First-principles data

| Compound | Symmetry | Functional | Remark | net spin moment [μB/atom] |
|---|---|---|---|---|
| SrTe2 | I4/mcm | r²SCAN | - | 0.00 |
| SrZn2Sb2 | I4/mmm | r²SCAN | - | 0.00 |
| PaSc3Os4 | Im-3m | r²SCAN | - | 0.00 |
| Li4YP2 | No. 166 | r2SCAN+D4 | - | 0.00 |
| half-Heusler VCoGe | - | r²SCAN | - | 0.00 |
| MgV2O6 | P-1 | r²SCAN | - | 0.00 |
| Fe20Al3B6 | Fm-3m | r²SCAN | - | 1.65 |
| K2Cd3SnP4 | Cm | HSEsol | - | 0.00 |
| CuAl2Se4 | No. 82 | LDA | - | 0.00 |
| GeSe2 | No. 164 | optB88-vdW | - | 0.00 |
| BaCuInF7 | P21/c | r2SCAN+U | the magnetic order is undecided | 0.10 |
| SrPdIn | No. 62 | r²SCAN | - | 0.00 |